## amorphous SiO2 with 4.1×10¹⁴ OH/cm², reaction [C5H13O2Si]* + Ru(tmm)(CO)3 → [C5H13O2Si]Ru(tmm)(CO)2* + CO (Ru(tmm)(CO)3 = tricarbonyl(trimethylenemethane)ruthenium) at a full inhibitor layer of trimethoxy(propyl)silane (bound by Si(nPr)(OMe)3 + H* → SiC5H13O2* + CH4O; 2.8 per nm²), less one molecule per cell,, A = 1.45 nm² per cell
r2SCAN+rVV10 results
remark: not checked against measurements; an unconfirmed saddle; one patch of a glass that a learned potential made; the slab has a lower form
transition-state energy (relative to the separated reactants): 1.32 eV
activation barrier (from the adsorbed state): 2.16 eV